1. amorphous In-Ga-Zn oxide (In:Ga:Zn = 1:3:2), Zn atom (with a share of the trapped electrons; neighbours O at 1.96, 2.02 and 2.10 Å; nearest metal Zn at 2.48 Å; 1.66 Å from the defect) at an O vacancy with one H 2.6 Å away (charge -1; as H on metal; the missing O was bonded to 1 Ga and 3 Zn; the metals nearest to the vacant site are Ga at 1.5 Å, Zn at 1.7 Å, Zn at 1.8 Å, Zn at 3.0 Å and Ga at 3.3 Å): r²SCAN ΔSCF (remark: not checked against measurements; a learned potential made the glass; metals trap two of the electrons, and in HSE06 such forms are almost never as stable as charge +1; without the cell's charged background, about 0.2 eV higher per unit of positive charge) XPS chemical shift ΔEb of the Zn 2p level relative to its mean in the defect-free film 0.04 eV
2. amorphous gallium zinc oxide with an atomic Ga:Zn ratio of 1:1, Zn atom (neighbours O at 1.95, 1.98, 2.06, 2.10 and 2.44 Å; nearest metal Zn at 2.98 Å; 3.72 Å from the defect) at interstitial H (charge +1; as a hydroxyl; nearest metals Ga at 2.4 Å, Ga at 2.5 Å, Ga at 2.6 Å, Zn at 2.9 Å and Zn at 3.1 Å): HSE06 ΔSCF on r²SCAN geometries (remark: not checked against measurements; a learned potential made the glass; includes a lasting rearrangement of the glass; without the cell's charged background, about 0.2 eV higher per unit of positive charge) XPS chemical shift ΔEb of the Zn 2p level relative to its mean in the defect-free film -0.07 eV
3. amorphous indium zinc oxide with an atomic In:Zn ratio of 1:5, Zn atom (neighbours O at 1.94, 1.96 and 2.03 Å; H at 1.70 Å; nearest metal Zn at 3.00 Å; 1.7 Å from the defect) at an O vacancy holding one H (charge -1; as H on metal; the missing O was bonded to 2 In and 2 Zn; nearest metals Zn at 1.8 Å, In at 2.3 Å, In at 2.4 Å, Zn at 2.7 Å and Zn at 3.6 Å): LAK ΔSCF on r²SCAN geometries (remark: not checked against measurements; a learned potential made the glass; it may ionize in a larger cell; metals trap two of the electrons, and in HSE06 such forms are almost never as stable as charge +1; without the cell's charged background, about 0.2 eV higher per unit of positive charge) XPS chemical shift ΔEb of the Zn 2p level relative to its mean in the defect-free film 0.17 eV
4. amorphous indium zinc oxide with an atomic In:Zn ratio of 1:2, Zn atom (with a share of the trapped electrons; neighbours O at 2.00, 2.00 and 2.15 Å; nearest metal Zn at 2.35 Å; 3.92 Å from the defect) at interstitial H (charge -1; as a hydroxyl; nearest metals Zn at 2.2 Å, In at 2.5 Å, Zn at 2.5 Å, Zn at 2.6 Å and Zn at 2.7 Å): HSE06 ΔSCF on r²SCAN geometries (remark: not checked against measurements; a learned potential made the glass; it may ionize in a larger cell; metals trap two of the electrons, and in HSE06 such forms are almost never as stable as charge +1; includes a lasting rearrangement of the glass; without the cell's charged background, about 0.2 eV higher per unit of positive charge) XPS chemical shift ΔEb of the Zn 2p level relative to its mean in the defect-free film 0.14 eV
5. amorphous gallium zinc oxide with an atomic Ga:Zn ratio of 1:5, Zn atom (with a share of the trapped electrons; neighbours O at 1.89 and 2.11 Å; nearest metal Zn at 2.40 Å; 4.18 Å from the defect) at interstitial H (charge -1; as a hydroxyl; nearest metals Zn at 2.3 Å, Zn at 2.3 Å, Ga at 2.4 Å, Zn at 2.4 Å and Zn at 2.6 Å): r²SCAN ΔSCF (remark: not checked against measurements; a learned potential made the glass; it may ionize in a larger cell; metals trap two of the electrons, and in HSE06 such forms are almost never as stable as charge +1; without the cell's charged background, about 0.2 eV higher per unit of positive charge) XPS chemical shift ΔEb of the Zn 2p level relative to its mean in the defect-free film -0.32 eV
6. amorphous In-Ga-Zn-O (In:Ga:Zn = 1:1:4), Zn atom (neighbours O at 1.94, 2.00 and 2.01 Å; H at 1.57 Å; nearest metal Zn at 2.85 Å; 1.57 Å from the defect) at an O vacancy with one H 3.6 Å away (charge -1; as H on metal; the missing O was bonded to 2 In and 2 Zn; the metals nearest to the vacant site are In at 1.8 Å, In at 2.1 Å, Zn at 2.3 Å, Zn at 2.4 Å and In at 3.5 Å): r²SCAN ΔSCF (remark: not checked against measurements; a learned potential made the glass; it may ionize in a larger cell; metals trap two of the electrons, and in HSE06 such forms are almost never as stable as charge +1; without the cell's charged background, about 0.2 eV higher per unit of positive charge) XPS chemical shift ΔEb of the Zn 2p level relative to its mean in the defect-free film 0.04 eV